DFT results

According to DD-r2SCAN, tellurium at the oxygen position (TeO) in bixbyite In₂O₃ (spin state with total moment 1 μB for defect charge +3 and 0 μB for defect charge +2, metastable form of the defect at charge +3) (remark: it has rearranged away from the named sites; one charge is never the lowest (negative U); the host also self-traps holes; such values missed their lab check) has a vertical emission energy if radiative (hole capture at charge +2) of 0.21 eV and a vertical photoionization energy (hole release from charge +3) of 2.31 eV. At the HSE level, the gallium-gallium pair (GaSn–GaSn) in cassiterite (SnO₂) (lowest-energy structure taken separately for each charge) (remark: the supercell may bias an open shell's anisotropy; not checked against measurements) shows a lowest principal value of the elastic dipole (positive if it expands the crystal) (charge -1, Fermi level at the valence band top) of -14.5 eV, a middle principal value of the elastic dipole (positive if it expands the crystal) (charge -1, Fermi level at the valence band top) of -13.1 eV and a highest principal value of the elastic dipole (positive if it expands the crystal) (charge -1, Fermi level at the valence band top) of -2.9 eV. At the RPBE//rev-vdW-DF2 level, the reaction IrCp(CO)2* + O* → IrCp(CO)* + CO2* on Ir(100) (remark: an adsorbate's ring lies on the surface, and has nearly left its metal; the saddle is only one stage's, and another may be higher; DFT didn't follow the whole path) shows an activation barrier from the separately adsorbed reactants of 2.02 eV. At the LAK on r2SCAN geometries level, cubic BN (F-43m) with a 3.12% Si fraction on the B sublattice (2.7×10²¹ cm⁻³) (neutral dopants on a regular lattice, r2SCAN cell of the dopant-free crystal, SOC off) (remark: not checked against measurements) shows a band velocity relative to the undoped band's (corrected for the array's band folding, at the Fermi surface) of 0.99, a spectral weight kept by the unfolded band (at the Fermi surface) of 92 %, a share of the band on Si (at the Fermi surface) of 11 % and a share of the band on the replaced atom before doping (at the Fermi surface) of 2.0 %. At the r²SCAN level, a Ga atom (neighbours O at 1.81, 1.85 and 1.88 Å; H at 1.56 Å; nearest metal Ga at 3.08 Å; 1.56 Å from the defect) at an O vacancy holding one H (charge 0; as H on metal; the missing O was bonded to 3 Ga; nearest metals Ga at 1.9 Å, Ga at 2.1 Å, Ga at 2.3 Å, Ga at 3.1 Å and Ga at 3.1 Å) in Ga₂O₃ (amorphous) (remark: not checked against measurements; a learned potential made the glass; this method's Ga and In couplings were 30 to 70% too small in two measured radicals; the isotropic part lacks core polarization; this form is never the stable one in HSE06) shows an isotropic ⁶⁹Ga hyperfine coupling of 409 MHz, a principal ⁶⁹Ga hyperfine value (smallest in size) of 398 MHz, a principal ⁶⁹Ga hyperfine value (middle in size) of 398 MHz and a principal ⁶⁹Ga hyperfine value (largest in size) of 433 MHz. At the DD-r2SCAN level, the titanium-fluorine pair (Ti_Zr–Fᵢ) in monoclinic ZrO₂ (space group P2₁/c) (lowest-energy structure taken separately for each charge) (remark: not checked against measurements) shows a relaxation volume (charge -2, Fermi level at the valence band top) of 1.5 Å³ and a relaxation volume (charge -2, Fermi level at the conduction band bottom) of 0.9 Å³. According to r²SCAN, an O atom (bonded to 2 In and 1 Ga; 3.79 Å from the defect) at an O vacancy with one H 2.5 Å away (charge -1; as H on metal; the missing O was bonded to 4 In; the metals nearest to the vacant site are In at 1.9 Å, In at 2.0 Å, In at 2.5 Å, In at 2.7 Å and Ga at 3.6 Å) in low-density non-crystalline InGaZnO₄ (mass density 5.53 g/cm³) (remark: such values missed their lab check; a learned potential made the glass; metals trap two of the electrons, and in HSE06 such forms are almost never as stable as charge +1; includes a lasting rearrangement of the glass) has a quadrupole coupling C_Q of ¹⁷O of 6.74 MHz and a field-gradient asymmetry η of 0.28. At the HSE level, Ga_Hf near the a-HfO₂/a-InGa₃Zn₂O₈ interface (d = 6.1 Å from interface 1 into a-HfO₂, local coordination 7 × O) (remark: one site in one model) shows a net spin moment (charge state 0) of 1 μB, a length of the Ga atom's shortest bond, to O (charge state 0) of 1.893 Å, an intrinsic atomic orbital (IAO) charge of the Ga atom (charge state 0) of 1.08 e and a largest Hirshfeld spin of one atom, on O (charge state 0) of 0.86 μB. According to r²SCAN, Ge on Si's site near the interface of SiO2 on the polar faces of 4H-SiC (1.4 Å into the 4H-SiC from interface 2, the C face, (000-1), of 4H-SiC against SiO2, at a site bonded to 4 C) (remark: one site in one model; shallow levels aren't counted) has a stable charge across the gap of 4H-SiC of 0.00 e. At the harmonic transition-state theory on rev-vdW-DF2 level, the reaction Al(CH3CH(CH2)CH3)3I* + Cu* → Al(CH3CH(CH2)CH3)2I* + Cu(CH3CH(CH2)CH3)* on Al/Cu-terminated η2-CuAl(001) (axes b < c < a) (remark: this method missed its lab check on barriers; DFT didn't follow the whole path) shows a log10 of the forward rate constant in s⁻¹ (200 °C, per site at unit coverages) of 8.1, a log10 of the forward rate constant in s⁻¹ (300 °C, per site at unit coverages) of 8.9, a log10 of the forward rate constant in s⁻¹ (400 °C, per site at unit coverages) of 9.4 and a log10 of the backward rate constant in s⁻¹ (300 °C, per site at unit coverages) of 0.9. At the rev-vdW-DF2 level, the band of the bend of OH bonded to Hf and Zr (mixed with the Zr-O stretch of OH bonded to Hf and Zr; symmetric Hf-O stretch of OH bonded to two Hf; the lower in wavenumber of 2 such; one mode per cell) at the reacting site after the step O-H* + ZrCl4 → O-ZrCl3* + HCl on (1̄11) facet of monoclinic HfO₂ hydroxylated to 2.3 terminal and 2.3 bridging OH sites per nm² (in-plane cell area of 1.3 nm²) (remark: such values missed their lab check in r2SCAN+rVV10; the product may have lower forms; less sure, as it couples to atoms that were held) shows a harmonic wavenumber of 473 cm-1. According to PBEsol on rescaled r2SCAN geometries, the defect pair formed by two off-centre F-on-Ru substitutionals in hexagonal Ru (space group P6₃/mmc) (periodic simulation cell of 96 sites) (remark: the same calculation in r2SCAN missed its lab check on indium's pairs in Cu and Ag; may include binding to the vacancy beside F; the two sharing one site, which wasn't tried, may be lower) has a binding energy (of the most stable configuration found, positive if they attract) of 1.520 eV. At the HSE level, the selenium-vacancy pair (SeAs–VGa) in GaAs (charge 0, spin 1, about Cs symmetry, nucleus: Ga with 4 As at 2.44 to 2.47 Å, 2.44 Å from the atom with the most spin, mean of 2 alike) (remark: the ground state is unsure; the isotropic part lacks core polarization) shows an isotropic ⁶⁹Ga hyperfine coupling a of -26.2 MHz and an axial ⁶⁹Ga hyperfine coupling b (A∥ = a + 2b) of 2.05 MHz. According to HSE, the lanthanum-vacancy pair (LaAl–VO) in sapphire (Al₂O₃) (charge -1, spin 1/2, about C1 symmetry, nucleus: O with 4 Al at 1.86 to 2.06 Å, 2.9 Å from the atom with the most spin) has a net p spin on the atom (in its PAW sphere) of 0.011 electrons. According to r2SCAN+rVV10, W solute at the Ir(111)∥BLG coincidence-lattice interface (lowest-energy configuration, one solute atom per 0.83 nm² of interface, 13:16 surface-cell coincidence, in-plane rotation of 13.9°, in-plane strains of -0.5% and -0.5% in the graphene) (remark: an idealized interface, with no sites tried inside the graphene) has a shortest W-Ir distance from the solute of 2.62 Å, a Bader charge of the W solute of 1.44 e, a Hirshfeld magnetic moment of the W solute of 0.00 μB and a Voronoi volume of the W solute of 13.7 Å³. At the r²SCAN level, a neutral Ru vacancy in RuAl (space group Pm-3m) (remark: not checked against measurements) shows a formation energy (against bulk Ru) of 1.78 eV. According to LAK on r2SCAN geometries, an O atom (bonded to 4 Zn; 3.64 Å from the defect) at an O vacancy holding one H (charge +1; as H on metal; the missing O was bonded to 1 Ga and 3 Zn; nearest metals Zn at 1.6 Å, Ga at 2.3 Å, Zn at 2.5 Å, Ga at 3.0 Å and Zn at 3.2 Å) in amorphous In-Ga-Zn oxide (In:Ga:Zn = 1:3:6) (remark: such values missed their lab check; a learned potential made the glass) has a quadrupole coupling C_Q of ¹⁷O of 2.02 MHz. At the LAK on r2SCAN geometries level, substitutionally Ta-doped Zn₂SnO₄ (P₄₁₂₂) (25% of Sn sites, 3.1×10²¹ cm⁻³) (neutral dopants on a regular lattice, r2SCAN cell of the dopant-free crystal, SOC off) (remark: the same calculation in HSE06 missed its lab check; the mass is rough, as the band is strongly mixed) shows an optical effective mass of the electrons of 0.748 m_e and a unscreened plasma energy of 2.39 eV. At the ωB97X-D3(BJ) level, the transition state of the gas-phase protolysis WH(NH2)Cp2 + NH3 → W(NH2)2Cp2 + H2 (singlet PES) shows a magnitude of the imaginary frequency of 1251 cm-1, a W-H distance (additional bond between the two reactants) of 1.91 Å, a W-H Mayer bond order (additional bond between the two reactants) of 0.24 and a total Hirshfeld charge on the first reactant's atoms of -0.03 e. According to r²SCAN, an O atom (bonded to 3 In and 1 Ga; 2.76 Å from the defect) at an O vacancy (charge 0; the missing O was bonded to 1 In and 2 Ga; nearest metals Ga at 1.7 Å, Ga at 2.0 Å, In at 2.4 Å, In at 2.9 Å and Ga at 3.7 Å) in amorphous In-Ga oxide (In:Ga = 2:1) (remark: not checked against measurements; a learned potential made the glass; it may ionize in a larger cell; with the core hole its sign may differ) has an initial-state O 1s binding-energy shift (relative to its element's mean in the defect-free film) of 0.94 eV and an initial-state O 1s binding-energy shift (relative to the same atom without the defect) of 0.36 eV. At the optB88-vdW//rev-vdW-DF2 level, SiCl₃* → SiCl₂* + Cl* on O-precovered, Si-terminated NiSi₂(111) (7.8 O/nm²) (in-plane cell area 1.15 nm²) (remark: the same calculation in rev-vdW-DF2 missed its lab check on clean surfaces' barriers; the surface itself rearranges; the layer rearranges into a lower form than its reference; the layer has a lower arrangement that the search missed; counts from the reactant's rearranged layer; the search may have missed a lower arrangement of the layer; may include a further rebuilding of the surface) shows an activation barrier from the adsorbed reactant of 0.28 eV. According to rev-vdW-DF2, the band of the antisymmetric Si-C stretch of CH3 bonded to Si (mixed with the rock of CH3 bonded to Si; 5 modes per cell) on amorphous SiO₂ bearing 2.1 O-bound trimethylsilyl (TMS) groups and 2.1 OH per square nanometer (in-plane cell area of 1.5 nm²) (remark: not checked against measurements; one small patch, and a learned potential made the glass; less sure, as it couples to atoms that were held) has an infrared intensity (per cell, field normal to the surface) of 8.1 km/mol. According to harmonic transition-state theory on optB88-vdW//rev-vdW-DF2, the reaction TiCpCl3* → Ti(cyclo[CCHCHCHCH])Cl3* + H* on Si-terminated C54-TiSi2(111) precovered with 3.3 (Cp) per nm² (in-plane cell area 1.82 nm²) (remark: the same calculation in rev-vdW-DF2 missed its lab check on clean surfaces' barriers; a lower path may have been missed; may be too fast, as any rise to the separated fragments isn't counted) has a log10 of the forward rate constant in s⁻¹ (200 °C) of -5.6, a log10 of the forward rate constant in s⁻¹ (300 °C) of -2.6, a log10 of the forward rate constant in s⁻¹ (400 °C) of -0.4 and a log10 of the reaction probability per collision from the gas (300 °C, if the layer doesn't block it) of -12.8. At the r²SCAN level, Ca at the Cu/TiN coincidence phase boundary with (111) planes facing each other and N-terminated TiN (areal solute density 1/0.66 nm⁻², commensurate 4:3 surface cells, θ = 30°, ε(TiN) = -2.4%, -2.4%) (remark: this method missed its lab check; an idealized interface, with no sites tried inside the TiN; may depend strongly on the coverage; the two sides sheared, so it depends on the coverage) shows a Rice-Wang change in the work of separation per solute atom (negative if embrittling) (solute on the Cu fracture surface) of -0.48 eV and a change in the work of separation per area (solute on the Cu fracture surface) of -0.12 J/m². According to LC-ωPBE-D3(BJ)/SMD//B3LYP-D4, the aqueous cleavage of the Ga-N bond of Ga(OH)2(H2O)-NHGa(OH)2(H2O) (a cluster model of GaN) by HF2⁻ with NH4⁺ (3 further explicit waters, etchant at 1 mol/L, its parts already together, an alternative to the lowest path found, a path on which the metal first binds the new group) (remark: this method missed its lab check; the metal has fewer neighbors than in many solids, so may react far more easily than its film; the metal may hold too few waters; ωB97M-V's barriers on metals are below measured ones; forms with a further bridge, which can be much lower, were left out) has a Gibbs energy barrier at 25 °C (largest rise from the reactants or any minimum reached first) of 73.7 kJ/mol. At the RPBE ΔSCF on r2SCAN+rVV10 geometries level, a surface Ta atom (bonded to 5 N, and to O of the adsorbate; 0.3 Å below the adsorbate-free surface's top heavy atom) beside reacted MoOCl4 (split into Cl4Mo (on N and Ta) and O (on Ta)) on bare cubic TaN(100), distorted (coverage 0.65 per nm²) (remark: its lab check passed, but had no case like this; the thin slab distorts; the surface is metastable, as it has a lower form; the slab is probably too thin, so it may be 0.4 eV off; its calibration, in a metal, may not carry over; other products may be lower) shows a core-level Ta 4f7/2 binding energy (from the Fermi level, calibrated to one measured line) of 24.59 eV. According to r2SCAN+rVV10, the reaction Ga(C2H5)3(g) → Ga(C2H5)2* + C2H5* (dissociative adsorption; Ga(C2H5)2 goes to the As atom and C2H5 to the In atom) at a threefold atom at the trench's edge and the dimer atom that it bears (bare In and bare As) on clean InAs(001)-β2(2×4) (2.96 nm² cell) (remark: not checked against measurements) has an adsorption energy before reaction (negative if bound) of -1.05 eV and a reaction energy (from the separated reactants to the product) of -1.40 eV. At the HSE level, Si on O's site in wurtzite ZnO (space group P63mc) (remark: the host's gap may be too narrow) shows a transition level below conduction band (+4/+2) of 0.66 eV. According to r2SCAN on HSE06 geometries, the gallium-oxygen pair (GaAl–ON) in AlN (charge 0, spin 1/2, about Cs symmetry, nucleus: Al with 4 N at 1.89 to 1.90 Å, 5.34 Å from the atom with the most spin, mean of 2 alike) (remark: this charge is never the stable one) has a quadrupole coupling eQVzz/h of ²⁷Al of 1.44 MHz and a net spin on the atom (in its Voronoi cell) of 0.003 electrons. At the PBEsol on HSE06 geometries level, an O vacancy (charge 0; 2.2 Å into the amorphous SiO2 from the interface; nearest its centre are Si at 1.3 Å, Si at 1.4 Å and O at 2.3 Å) in a stack of SiO₂/Si₀.₇₅Ge₀.₂₅(001) strained to Si (remark: atoms' shifts narrowly missed their lab check; one small model of the interface; the alloy is an ordered stand-in) shows an initial-state Si 2p binding-energy shift caused by the defect (one atom 1.3 Å from the defect's centre) of -0.02 eV, an initial-state Si 2p binding-energy shift caused by the defect (one atom 1.4 Å from the defect's centre) of -0.05 eV, an initial-state O 1s binding-energy shift caused by the defect (one atom 2.3 Å from the defect's centre) of 0.04 eV, an initial-state O 1s binding-energy shift caused by the defect (mean over 2 atoms 2.4 Å from the defect's centre) of 0.10 eV, an initial-state O 1s binding-energy shift caused by the defect (one atom 2.5 Å from the defect's centre) of 0.03 eV and an initial-state O 1s binding-energy shift caused by the defect (mean over 2 atoms 2.6 Å from the defect's centre) of -0.01 eV. According to r²SCAN, interstitial zinc near the interface between amorphous SiO₂ and amorphous InGaZnO₄ in model 2 (3.9 Å into the amorphous SiO2 from interface 2, bonded to 3 O at charge +2, unbonded at charge 0) (remark: one site in one model; a lower electronic state wasn't relaxed; not converged with the cell's size; its depth differs with its charge; the same calculation in HSE06 missed its lab check) has an effective correlation energy U (charge +1) of -0.55 eV. At the r2SCAN with HSE06 band edges level, palladium at the gallium position (PdGa) in CuAu-ordered Ga₀.₅Al₀.₅As (space group P4̄m2) (ordered alloy, under the most favorable growth conditions for the defect, Δμ_Pd = -0.75 eV and Δμ_Ga = -0.76 eV relative to the elemental phases) (remark: the defect may not keep this charge in a larger cell; not checked against measurements) shows a formation energy with Fermi level at valence band top (charge +3) of 2.90 eV and a formation energy with Fermi level at valence band top (charge +2) of 2.44 eV.